First-principles data

[a learned potential, on slabs that it relaxed and DFT didn't] BiScO2 (P63/mmc), face: (0 0 1): mean surface energy of the equilibrium shape, from slabs that a learned potential relaxed and DFT didn't = 0.93 J/m², share of the equilibrium shape on its main form of face, from slabs that a learned potential relaxed and DFT didn't = 45 %, flatness of the equilibrium shape, from slabs that a learned potential relaxed and DFT didn't = 1.06, elongation of the equilibrium shape, from slabs that a learned potential relaxed and DFT didn't = 1, sphericity of the equilibrium shape, from slabs that a learned potential relaxed and DFT didn't = 0.94, share of the equilibrium shape on {001}, from slabs that a learned potential relaxed and DFT didn't = 11.6 %
[a learned potential, on slabs that it relaxed and DFT didn't] MgRuO4 (Cmmm, no. 65): mean surface energy of the equilibrium shape, from slabs that a learned potential relaxed and DFT didn't = 1.05 J/m², share of the equilibrium shape on its main form of face, from slabs that a learned potential relaxed and DFT didn't = 38.4 %, flatness of the equilibrium shape, from slabs that a learned potential relaxed and DFT didn't = 1.06, elongation of the equilibrium shape, from slabs that a learned potential relaxed and DFT didn't = 1.07, sphericity of the equilibrium shape, from slabs that a learned potential relaxed and DFT didn't = 0.95
[a learned potential, on slabs that it relaxed and DFT didn't] Ba2CoO4 (Pnma, no. 62): mean surface energy of the equilibrium shape, from slabs that a learned potential relaxed and DFT didn't = 0.81 J/m², share of the equilibrium shape on its main form of face, from slabs that a learned potential relaxed and DFT didn't = 25 %, flatness of the equilibrium shape, from slabs that a learned potential relaxed and DFT didn't = 1.09, elongation of the equilibrium shape, from slabs that a learned potential relaxed and DFT didn't = 1.02, sphericity of the equilibrium shape, from slabs that a learned potential relaxed and DFT didn't = 0.941
[a learned potential, on slabs that it relaxed and DFT didn't] Ni3O(OH)4 (C2/m, no. 12): mean surface energy of the equilibrium shape, from slabs that a learned potential relaxed and DFT didn't = 0.57 J/m², share of the equilibrium shape on its main form of face, from slabs that a learned potential relaxed and DFT didn't = 30 %, flatness of the equilibrium shape, from slabs that a learned potential relaxed and DFT didn't = 1.21, elongation of the equilibrium shape, from slabs that a learned potential relaxed and DFT didn't = 1.5, sphericity of the equilibrium shape, from slabs that a learned potential relaxed and DFT didn't = 0.86
[a learned potential, on slabs that it relaxed and DFT didn't] hexagonal FeInO3 (P63/mmc), face: (1 0 10): mean surface energy of the equilibrium shape, from slabs that a learned potential relaxed and DFT didn't = 1.45 J/m², share of the equilibrium shape on its main form of face, from slabs that a learned potential relaxed and DFT didn't = 52 %, flatness of the equilibrium shape, from slabs that a learned potential relaxed and DFT didn't = 1, elongation of the equilibrium shape, from slabs that a learned potential relaxed and DFT didn't = 1.08, sphericity of the equilibrium shape, from slabs that a learned potential relaxed and DFT didn't = 0.92, share of the equilibrium shape on {1 0 10}, from slabs that a learned potential relaxed and DFT didn't = 38 %
[a learned potential, on slabs that it relaxed and DFT didn't] MgCoNi (Amm2, no. 38): mean surface energy of the equilibrium shape, from slabs that a learned potential relaxed and DFT didn't = 1.84 J/m², share of the equilibrium shape on its main form of face, from slabs that a learned potential relaxed and DFT didn't = 21 %, flatness of the equilibrium shape, from slabs that a learned potential relaxed and DFT didn't = 1, elongation of the equilibrium shape, from slabs that a learned potential relaxed and DFT didn't = 1.06, sphericity of the equilibrium shape, from slabs that a learned potential relaxed and DFT didn't = 0.97
[a learned potential, on slabs that it relaxed and DFT didn't] orthorhombic nickel(II) arsenate: mean surface energy of the equilibrium shape, from slabs that a learned potential relaxed and DFT didn't = 1.31 J/m², share of the equilibrium shape on its main form of face, from slabs that a learned potential relaxed and DFT didn't = 31 %, flatness of the equilibrium shape, from slabs that a learned potential relaxed and DFT didn't = 1.05, elongation of the equilibrium shape, from slabs that a learned potential relaxed and DFT didn't = 1.016, sphericity of the equilibrium shape, from slabs that a learned potential relaxed and DFT didn't = 0.96
[a learned potential, on slabs that it relaxed and DFT didn't] Zn5Te4Se (I-4, no. 82): mean surface energy of the equilibrium shape, from slabs that a learned potential relaxed and DFT didn't = 0.46 J/m², share of the equilibrium shape on its main form of face, from slabs that a learned potential relaxed and DFT didn't = 66 %, flatness of the equilibrium shape, from slabs that a learned potential relaxed and DFT didn't = 1, elongation of the equilibrium shape, from slabs that a learned potential relaxed and DFT didn't = 1, sphericity of the equilibrium shape, from slabs that a learned potential relaxed and DFT didn't = 0.90
[a learned potential, on slabs that it relaxed and DFT didn't] ZnIn2GeN4 (I-42m): mean surface energy of the equilibrium shape, from slabs that a learned potential relaxed and DFT didn't = 1.92 J/m², share of the equilibrium shape on its main form of face, from slabs that a learned potential relaxed and DFT didn't = 62 %, flatness of the equilibrium shape, from slabs that a learned potential relaxed and DFT didn't = 1, elongation of the equilibrium shape, from slabs that a learned potential relaxed and DFT didn't = 1.01, sphericity of the equilibrium shape, from slabs that a learned potential relaxed and DFT didn't = 0.92
[a learned potential, on slabs that it relaxed and DFT didn't] Na2HgSnS4 (I-4, no. 82), face: (0 0 1): mean surface energy of the equilibrium shape, from slabs that a learned potential relaxed and DFT didn't = 0.45 J/m², share of the equilibrium shape on its main form of face, from slabs that a learned potential relaxed and DFT didn't = 38 %, flatness of the equilibrium shape, from slabs that a learned potential relaxed and DFT didn't = 1, elongation of the equilibrium shape, from slabs that a learned potential relaxed and DFT didn't = 1.02, sphericity of the equilibrium shape, from slabs that a learned potential relaxed and DFT didn't = 0.96, share of the equilibrium shape on {001}, from slabs that a learned potential relaxed and DFT didn't = 9 %
[a learned potential, on slabs that it relaxed and DFT didn't] Ni2HfSi (P6_3/mmc, no. 194): mean surface energy of the equilibrium shape, from slabs that a learned potential relaxed and DFT didn't = 2.60 J/m², share of the equilibrium shape on its main form of face, from slabs that a learned potential relaxed and DFT didn't = 30.1 %, flatness of the equilibrium shape, from slabs that a learned potential relaxed and DFT didn't = 1.07, elongation of the equilibrium shape, from slabs that a learned potential relaxed and DFT didn't = 1, sphericity of the equilibrium shape, from slabs that a learned potential relaxed and DFT didn't = 0.97
[a learned potential, on slabs that it relaxed and DFT didn't] La3BiO6 (I213): mean surface energy of the equilibrium shape, from slabs that a learned potential relaxed and DFT didn't = 0.88 J/m², share of the equilibrium shape on its main form of face, from slabs that a learned potential relaxed and DFT didn't = 67 %, flatness of the equilibrium shape, from slabs that a learned potential relaxed and DFT didn't = 1, elongation of the equilibrium shape, from slabs that a learned potential relaxed and DFT didn't = 1, sphericity of the equilibrium shape, from slabs that a learned potential relaxed and DFT didn't = 0.912
[a learned potential, on slabs that it relaxed and DFT didn't] Sc5Ge4 (Pnma, no. 62): mean surface energy of the equilibrium shape, from slabs that a learned potential relaxed and DFT didn't = 1.50 J/m², share of the equilibrium shape on its main form of face, from slabs that a learned potential relaxed and DFT didn't = 21 %, flatness of the equilibrium shape, from slabs that a learned potential relaxed and DFT didn't = 1.042, elongation of the equilibrium shape, from slabs that a learned potential relaxed and DFT didn't = 1.01, sphericity of the equilibrium shape, from slabs that a learned potential relaxed and DFT didn't = 0.97
[a learned potential, on slabs that it relaxed and DFT didn't] cubic BaFeO3 (Pm-3m, no. 221): mean surface energy of the equilibrium shape, from slabs that a learned potential relaxed and DFT didn't = 0.768 J/m², share of the equilibrium shape on its main form of face, from slabs that a learned potential relaxed and DFT didn't = 100 %, flatness of the equilibrium shape, from slabs that a learned potential relaxed and DFT didn't = 1, elongation of the equilibrium shape, from slabs that a learned potential relaxed and DFT didn't = 1, sphericity of the equilibrium shape, from slabs that a learned potential relaxed and DFT didn't = 0.95
[a learned potential, on slabs that it relaxed and DFT didn't] cubic indium(III) phosphide (F-43m, no. 216), face: (3 2 0): mean surface energy of the equilibrium shape, from slabs that a learned potential relaxed and DFT didn't = 0.89 J/m², share of the equilibrium shape on its main form of face, from slabs that a learned potential relaxed and DFT didn't = 94 %, flatness of the equilibrium shape, from slabs that a learned potential relaxed and DFT didn't = 1, elongation of the equilibrium shape, from slabs that a learned potential relaxed and DFT didn't = 1, sphericity of the equilibrium shape, from slabs that a learned potential relaxed and DFT didn't = 0.92, share of the equilibrium shape on {320}, from slabs that a learned potential relaxed and DFT didn't = 0.00 %
[a learned potential, on slabs that it relaxed and DFT didn't] SbTe3 (P4/mmm, no. 123): mean surface energy of the equilibrium shape, from slabs that a learned potential relaxed and DFT didn't = 0.29 J/m², share of the equilibrium shape on its main form of face, from slabs that a learned potential relaxed and DFT didn't = 73 %, flatness of the equilibrium shape, from slabs that a learned potential relaxed and DFT didn't = 1.04, elongation of the equilibrium shape, from slabs that a learned potential relaxed and DFT didn't = 1, sphericity of the equilibrium shape, from slabs that a learned potential relaxed and DFT didn't = 0.92
[a learned potential, on slabs that it relaxed and DFT didn't] α-strontium aluminate: mean surface energy of the equilibrium shape, from slabs that a learned potential relaxed and DFT didn't = 1.58 J/m², share of the equilibrium shape on its main form of face, from slabs that a learned potential relaxed and DFT didn't = 20 %, flatness of the equilibrium shape, from slabs that a learned potential relaxed and DFT didn't = 1.12, elongation of the equilibrium shape, from slabs that a learned potential relaxed and DFT didn't = 1.01, sphericity of the equilibrium shape, from slabs that a learned potential relaxed and DFT didn't = 0.949
[a learned potential, on slabs that it relaxed and DFT didn't] CeNi(BO3)2 (R-3, no. 148): mean surface energy of the equilibrium shape, from slabs that a learned potential relaxed and DFT didn't = 1.03 J/m², share of the equilibrium shape on its main form of face, from slabs that a learned potential relaxed and DFT didn't = 62 %, flatness of the equilibrium shape, from slabs that a learned potential relaxed and DFT didn't = 1.258, elongation of the equilibrium shape, from slabs that a learned potential relaxed and DFT didn't = 1, sphericity of the equilibrium shape, from slabs that a learned potential relaxed and DFT didn't = 0.90
[a learned potential, on slabs that it relaxed and DFT didn't] ScAl2Ge (I4/mmm, no. 139): mean surface energy of the equilibrium shape, from slabs that a learned potential relaxed and DFT didn't = 1.381 J/m², share of the equilibrium shape on its main form of face, from slabs that a learned potential relaxed and DFT didn't = 24 %, flatness of the equilibrium shape, from slabs that a learned potential relaxed and DFT didn't = 1, elongation of the equilibrium shape, from slabs that a learned potential relaxed and DFT didn't = 1.05, sphericity of the equilibrium shape, from slabs that a learned potential relaxed and DFT didn't = 0.97
[a learned potential, on slabs that it relaxed and DFT didn't] Ho2NiMnO6 double perovskite: mean surface energy of the equilibrium shape, from slabs that a learned potential relaxed and DFT didn't = 1.74 J/m², share of the equilibrium shape on its main form of face, from slabs that a learned potential relaxed and DFT didn't = 30 %, flatness of the equilibrium shape, from slabs that a learned potential relaxed and DFT didn't = 1.01, elongation of the equilibrium shape, from slabs that a learned potential relaxed and DFT didn't = 1.04, sphericity of the equilibrium shape, from slabs that a learned potential relaxed and DFT didn't = 0.941
[a learned potential, on slabs that it relaxed and DFT didn't] Ca3Bi2O (Cmcm, no. 63): mean surface energy of the equilibrium shape, from slabs that a learned potential relaxed and DFT didn't = 0.683 J/m², share of the equilibrium shape on its main form of face, from slabs that a learned potential relaxed and DFT didn't = 29 %, flatness of the equilibrium shape, from slabs that a learned potential relaxed and DFT didn't = 1.12, elongation of the equilibrium shape, from slabs that a learned potential relaxed and DFT didn't = 1.03, sphericity of the equilibrium shape, from slabs that a learned potential relaxed and DFT didn't = 0.95
[a learned potential, on slabs that it relaxed and DFT didn't] SrTiSi2O7 (Cmcm, no. 63): mean surface energy of the equilibrium shape, from slabs that a learned potential relaxed and DFT didn't = 0.91 J/m², share of the equilibrium shape on its main form of face, from slabs that a learned potential relaxed and DFT didn't = 53 %, flatness of the equilibrium shape, from slabs that a learned potential relaxed and DFT didn't = 2.22, elongation of the equilibrium shape, from slabs that a learned potential relaxed and DFT didn't = 1.198, sphericity of the equilibrium shape, from slabs that a learned potential relaxed and DFT didn't = 0.79
[a learned potential, on slabs that it relaxed and DFT didn't] Gd3InO6 (Ia-3, no. 206): mean surface energy of the equilibrium shape, from slabs that a learned potential relaxed and DFT didn't = 1.05 J/m², share of the equilibrium shape on its main form of face, from slabs that a learned potential relaxed and DFT didn't = 100 %, flatness of the equilibrium shape, from slabs that a learned potential relaxed and DFT didn't = 1, elongation of the equilibrium shape, from slabs that a learned potential relaxed and DFT didn't = 1, sphericity of the equilibrium shape, from slabs that a learned potential relaxed and DFT didn't = 0.846
[a learned potential, on slabs that it relaxed and DFT didn't] Sc5Hf5Si6 (Amm2, no. 38): mean surface energy of the equilibrium shape, from slabs that a learned potential relaxed and DFT didn't = 2.04 J/m², share of the equilibrium shape on its main form of face, from slabs that a learned potential relaxed and DFT didn't = 20 %, flatness of the equilibrium shape, from slabs that a learned potential relaxed and DFT didn't = 1.202, elongation of the equilibrium shape, from slabs that a learned potential relaxed and DFT didn't = 1.01, sphericity of the equilibrium shape, from slabs that a learned potential relaxed and DFT didn't = 0.96
[a learned potential, on slabs that it relaxed and DFT didn't] Cd3BeS4 (Pmn2_1, no. 31): mean surface energy of the equilibrium shape, from slabs that a learned potential relaxed and DFT didn't = 0.66 J/m², share of the equilibrium shape on its main form of face, from slabs that a learned potential relaxed and DFT didn't = 23 %, flatness of the equilibrium shape, from slabs that a learned potential relaxed and DFT didn't = 1, elongation of the equilibrium shape, from slabs that a learned potential relaxed and DFT didn't = 1.54, sphericity of the equilibrium shape, from slabs that a learned potential relaxed and DFT didn't = 0.916
[a learned potential, on slabs that it relaxed and DFT didn't] In2BiAs (I-42d, no. 122), face: (0 0 1): mean surface energy of the equilibrium shape, from slabs that a learned potential relaxed and DFT didn't = 0.56 J/m², share of the equilibrium shape on its main form of face, from slabs that a learned potential relaxed and DFT didn't = 56 %, flatness of the equilibrium shape, from slabs that a learned potential relaxed and DFT didn't = 1.01, elongation of the equilibrium shape, from slabs that a learned potential relaxed and DFT didn't = 1, sphericity of the equilibrium shape, from slabs that a learned potential relaxed and DFT didn't = 0.93, share of the equilibrium shape on {001}, from slabs that a learned potential relaxed and DFT didn't = 3.1 %
[a learned potential, on slabs that it relaxed and DFT didn't] Ba2SnS4 (P2_1/c, no. 14): mean surface energy of the equilibrium shape, from slabs that a learned potential relaxed and DFT didn't = 0.47 J/m², share of the equilibrium shape on its main form of face, from slabs that a learned potential relaxed and DFT didn't = 40 %, flatness of the equilibrium shape, from slabs that a learned potential relaxed and DFT didn't = 1.019, elongation of the equilibrium shape, from slabs that a learned potential relaxed and DFT didn't = 1.32, sphericity of the equilibrium shape, from slabs that a learned potential relaxed and DFT didn't = 0.91
[a learned potential, on slabs that it relaxed and DFT didn't] HfPtAl (Pnma): mean surface energy of the equilibrium shape, from slabs that a learned potential relaxed and DFT didn't = 2.151 J/m², share of the equilibrium shape on its main form of face, from slabs that a learned potential relaxed and DFT didn't = 30 %, flatness of the equilibrium shape, from slabs that a learned potential relaxed and DFT didn't = 1.06, elongation of the equilibrium shape, from slabs that a learned potential relaxed and DFT didn't = 1.02, sphericity of the equilibrium shape, from slabs that a learned potential relaxed and DFT didn't = 0.96
[a learned potential, on slabs that it relaxed and DFT didn't] SrNiIn4 (Cmcm, no. 63): mean surface energy of the equilibrium shape, from slabs that a learned potential relaxed and DFT didn't = 0.97 J/m², share of the equilibrium shape on its main form of face, from slabs that a learned potential relaxed and DFT didn't = 30 %, flatness of the equilibrium shape, from slabs that a learned potential relaxed and DFT didn't = 1.01, elongation of the equilibrium shape, from slabs that a learned potential relaxed and DFT didn't = 1.01, sphericity of the equilibrium shape, from slabs that a learned potential relaxed and DFT didn't = 0.97
[a learned potential, on slabs that it relaxed and DFT didn't] Pd5S2 (C2/c, no. 15): mean surface energy of the equilibrium shape, from slabs that a learned potential relaxed and DFT didn't = 1.16 J/m², share of the equilibrium shape on its main form of face, from slabs that a learned potential relaxed and DFT didn't = 14 %, flatness of the equilibrium shape, from slabs that a learned potential relaxed and DFT didn't = 1.007, elongation of the equilibrium shape, from slabs that a learned potential relaxed and DFT didn't = 1.19, sphericity of the equilibrium shape, from slabs that a learned potential relaxed and DFT didn't = 0.96
[a learned potential, on slabs that it relaxed and DFT didn't] Ta4Ni3 (P6/mmm, no. 191): mean surface energy of the equilibrium shape, from slabs that a learned potential relaxed and DFT didn't = 2.90 J/m², share of the equilibrium shape on its main form of face, from slabs that a learned potential relaxed and DFT didn't = 34 %, flatness of the equilibrium shape, from slabs that a learned potential relaxed and DFT didn't = 1.12, elongation of the equilibrium shape, from slabs that a learned potential relaxed and DFT didn't = 1, sphericity of the equilibrium shape, from slabs that a learned potential relaxed and DFT didn't = 0.98
[a learned potential, on slabs that it relaxed and DFT didn't] GeSiO4 (I-4, no. 82): mean surface energy of the equilibrium shape, from slabs that a learned potential relaxed and DFT didn't = 1.96 J/m², share of the equilibrium shape on its main form of face, from slabs that a learned potential relaxed and DFT didn't = 23 %, flatness of the equilibrium shape, from slabs that a learned potential relaxed and DFT didn't = 1, elongation of the equilibrium shape, from slabs that a learned potential relaxed and DFT didn't = 1.129, sphericity of the equilibrium shape, from slabs that a learned potential relaxed and DFT didn't = 0.97